Computed values

With TASK, we obtain for interstitial H near the interface of SiO2 on the polar faces of GaN (1.5 Å into the amorphous SiO2 from interface 1, the Ga face, (0001), of GaN against SiO2, bonded to 1 O at charge +1, bonded to 1 Ga at charge -1) (remark: one site in one model; the same calculation in HSE06 missed its lab check) a defect transition level (+1/-1) above EV of GaN of 1.86 eV.